First-principles data

r2SCAN+rVV10 gives the reaction HfCp(NMe2)3 → Hf(C5H5)(NMe2)2* + NMe2* (HfCp(NMe2)3 = (cyclopentadienyl)tris(dimethylamido)hafnium) at a full inhibitor layer of ethanol (bound by EtOH → C2H5O* + ½ H2; 5.7 per nm²) on bare Ru(0001) (1.57 nm² cell) (remark: an unconfirmed saddle; includes a rearrangement of the surface; the inhibitors move aside, over an unknown barrier) a Bader charge of the reacting Ru atom at the transition state of 0.01 e, a Bader charge of the reacting Hf atom at the transition state of 2.43 e and a Bader charge of the reacting N atom at the transition state of -1.11 e.